Q: What does r²SCAN+U+rVV10 give for NiMnCl4 in #10?
A: The electron effective mass along the b axis is 2.8 m_0 and the electron effective mass along a is 5.1 m_0.

Q: What does r²SCAN+U give for LaCrTiO6 in #163?
A: The me* in the ab plane is 2.9 m_0 and the me*[001] is 6.0 m_0.

Q: What does r2SCAN give for MgAuF5 in #2?
A: The effective mass mn* for electrons 21° away from [10−1] is 3.3 m_0 and the effective mass mn* for electrons 11° away from [1−11] is 6.0 m_0.

Task: estimate the r²SCAN+rVV10 result for K2Ba3Br8 in Cmmm.
Answer: electron effective mass along a 2.2 m_0, me*[001] 3.2 m_0 and electron effective mass along the b axis 20 m_0

Task: estimate the r²SCAN+U result for Y4Mn5ZrO15 in #1.
Answer: electron effective mass along a 1.3 m_0

Q: What does r²SCAN+rVV10 give for Rb2CaBrCl3 in #71?
A: The electron effective mass along the b axis is 0.45 m_0, the electron effective mass along a is 0.45 m_0 and the me*[001] is 0.47 m_0.

Task: estimate the r²SCAN+rVV10 result for C9H12N2O4 in #9.
Answer: effective mass mn* for electrons 15° away from [101] 6.0 m_0, effective mass mn* for electrons 9° away from [10−1] 16 m_0 and electron effective mass along the b axis 21 m_0

Task: estimate the r2SCAN result for CaScO(BO3) in #62.
Answer: electron effective mass along the b axis 1.4 m_0, me*[001] 7.7 m_0 and electron effective mass along a 11 m_0